Calculated properties

Within TASK on r²SCAN geometries, cubic SrTiO₃ (Pm-3m) with Si at 12.5% of the Ti positions and a dopant density of 2.1 × 10²¹ /cm³ (neutral dopants in a periodic supercell, undoped r2SCAN lattice parameters, without SOC) (remark: not checked against measurements) is found to have a free-carrier-to-dopant ratio n_free/N_dop (carriers in host bands) of 0.00.

O-doped AlN (P63mc, 1.39% of N sites substituted, 6.7×10²⁰ cm⁻³) (neutral dopants in a periodic supercell, undoped r2SCAN lattice parameters, without SOC) was studied in TASK on r²SCAN geometries (remark: the same calculation in HSE06 missed its lab check), where its shift of the absorption onset to higher energy on filling the rigid bands of the undoped host with as many electrons equals 0.800 eV, its optical effective mass m*_opt from rigidly filling the undoped host's conduction band with as many electrons equals 0.453 m0 and its unscreened Drude plasma frequency of the pure host with equivalent rigid-band electron doping equals 1.43 eV.

Within rev-vdW-DF2, CH₃CH(CH₃)OH* → CH₃CH(CH₃)O* + H* on Mo(110) precovered with 2.9 (CH₃)₃CN/nm² (slab cell with a surface area of 1.75 nm²) (remark: this method missed its lab check on clean surfaces' barriers) is found to have an ETS − EIS, with the adsorbed reactant as initial state of 0.19 eV.

The band of the bend of OH bonded to Ga and In (mixed with the W-F stretch of F bonded to W; the 4th highest in wavenumber of 4 such; one mode per cell) at the reacting site after the step O-H* + O-WF5* → (O)2WF4* + HF (earlier: WF6 binds at O-H and loses F as HF) on a-InGaZnO₄ terminated by OH at an areal density of 6.9 nm⁻² (1.2 nm² per periodic cell) was studied in r²SCAN+rVV10 (remark: such values missed their lab check in r2SCAN+rVV10; one small patch, and a learned potential made the glass; the product may have lower forms), where its harmonic frequency ω equals 602 cm^-1.

Within B3LYP-D4/C-PCM, the intermediate in the aqueous cleavage of the Si-N bond of Si(OPO(OH)2)(OH)2-NHSiH3 (a cluster model of nitride in phosphoric acid) by H3PO4 with H3O⁺ (3 further explicit waters, etchant at 1 mol/L, its parts already together, associative path; at this point: adduct) is found to have a Si–N(leaving group) distance of 1.973 Å.

NiAl₃ (nickel trialuminide) (Pnma) (Fe3C type, c < a < b setting, pulled along [100] with all other stress components zero) was studied in DFT-r2SCAN, where its strain energy at 15% tensile strain equals 121.3 meV/atom.

Within DFT-r2SCAN, an O atom (bonded to 4 Zn; 3.89 Å from the defect) at an O vacancy (charge +2; the missing O was bonded to 4 Zn; nearest metals Zn at 1.5 Å, Zn at 1.9 Å, Zn at 2.8 Å, Zn at 2.9 Å and Zn at 3.0 Å) in amorphous indium zinc oxide with an atomic In:Zn ratio of 1:3 (remark: not checked against measurements; a learned potential made the glass; includes a lasting rearrangement of the glass; without the cell's charged background, about 0.2 eV higher per unit of positive charge; with the core hole its sign may differ) is found to have an initial-state ΔBE(O 1s) vs. the O mean in the defect-free film of 0.58 eV and an initial-state ΔBE(O 1s) vs. the same atom without the defect of 0.60 eV.

Within rev-vdW-DF2, an ordered monolayer of the sulfonic acid C4H10O3S (R-SO3H → RSO3* + H*, R = butyl, H* on a surface anion) on adsorbate-free α-Al₂O₃(11̄02) (grafting density 4.11 molecules/nm², 1 per simulation cell) is found to have a n(gauche) for the tail bonds of 0 per cell, an avg. no. of bonds to substrate of 2 per molecule and an avg. bond length, adsorbate O to substrate Al of 1.90 Å.